First-principles data

Crystal & Symmetry & System & Theory & Remark & Result \\
\hline
rhombohedral Zr$_{5}$C$_{3}$N$_{2}$ & R$\bar{3}$m & - & HSE06 & - & density of states within about 0.4 eV of the Fermi level 0.189 states/eV per atom \\
orthorhombic Ti$_{5}$VRh$_{6}$ & Immm & - & HSE06 & - & density of states within about 0.4 eV of the Fermi level 0.457 states/eV per atom \\
tetragonal TaNbSn$_{4}$ & I4/mcm & - & LDA & - & density of states within about 0.4 eV of the Fermi level 0.599 states/eV per atom \\
MoSi2-type Au$_{2}$Al & - & Hg$_{\mathrm{Al}}$ center, substituted fraction x = 1/9 & GGA-PBEsol & - & density of states within about 0.4 eV of the Fermi level 0.250 states/eV per atom \\
tetragonal AgAl$_{7}$ & P4/mmm & neutral Al$_{\mathrm{i}}$ center, 32-atom supercell & GGA-PBEsol & - & density of states within about 0.4 eV of the Fermi level 0.362 states/eV per atom \\
MgScAu2Si2 & P-6m2 & neutral Si vacancy, 24-atom cell & N12 & - & density of states within about 0.4 eV of the Fermi level 0.365 states/eV per atom \\
TaSnSSe$_{3}$ & - & Bi$_{\mathrm{Se}}$ center (next to 1 Sn and 2 Ta) in a sheet, x_Bi = 8.33% & GGA-PBEsol & - & density of states within about 0.4 eV of the Fermi level 0.287 states/eV per atom \\
hexagonal Hf$_{4}$InC$_{2}$As & P$\bar{6}$m2 & neutral In$_{\mathrm{i}}$ center, 32-atom supercell & r²SCAN & - & density of states within about 0.4 eV of the Fermi level 0.233 states/eV per atom \\
monoclinic Sr$_{2}$AuCu & P2$_{1}$/m & Hf$_{\mathrm{Sr}}$ center (next to 3 Au and 4 Cu), substituted fraction x = 1/16 & BEEF-vdW & - & density of states within about 0.4 eV of the Fermi level 0.586 states/eV per atom \\
monoclinic Hf$_{3}$VZn$_{8}$ & Cm & Ga$_{\mathrm{Zn}}$ center (site 2 of 4), substituted fraction x = 1/24 & GGA-PBEsol & - & density of states within about 0.4 eV of the Fermi level 0.693 states/eV per atom; spin polarisation near the Fermi level -19.09 %; net spin moment of the cell 4.947 μB; largest spin moment on one atom 1.996 μB \\
orthorhombic Ta$_{6}$W$_{5}$Ru & Immm & - & GGA-PBEsol & - & density of states within about 0.4 eV of the Fermi level 0.548 states/eV per atom; shear modulus (Hill average) 110.9 GPa; Young's modulus (Hill average) 292.3 GPa; Poisson's ratio (Hill average) 0.318; longitudinal speed of sound in a polycrystal 4.824 km/s; transverse speed of sound in a polycrystal 2.493 km/s \\
tetragonal Ca$_{2}$MgPt$_{4}$Al$_{3}$ & P$\bar{4}$m2 & neutral Va$_{\mathrm{Pt}}$ center (site 3 of 3), 40-atom supercell & rev-vdW-DF2 & - & density of states within about 0.4 eV of the Fermi level 0.436 states/eV per atom \\
tetragonal Cs$_{2}$NbCl$_{4}$I$_{2}$ & I4/mmm & neutral Va$_{\mathrm{Nb}}$ center, 36-atom supercell & GGA-PBEsol & - & density of states within about 0.4 eV of the Fermi level 0.621 states/eV per atom \\
monoclinic Ba$_{2}$Mg$_{2}$Ga & C2/c & neutral Ga$_{\mathrm{i}}$ center, 40-atom supercell & GGA-PBEsol & doubtful: it relaxed to a cell whose proportions differ from the given one's by over 8% & density of states within about 0.4 eV of the Fermi level 0.691 states/eV per atom \\
orthorhombic ZrAuGa & Pnma & - & WC & - & density of states within about 0.4 eV of the Fermi level 0.416 states/eV per atom \\
hexagonal Sc$_{3}$PdCu$_{2}$Zn$_{3}$ & P$\bar{6}$2m & - & GGA-PBEsol & - & density of states within about 0.4 eV of the Fermi level 0.753 states/eV per atom \\